Simulation summary

Crystal, Symmetry, Case, Functional, Remark, ΔEf [eV]
Mg2CdZnO4, "P3m1, No. 156", "neutral magnesium on the cadmium site (Mg_Cd), 32-atom cell, μi = μi(pure element)", MS2, doubtful: it includes the strain energy of another functional's geometry, -3.7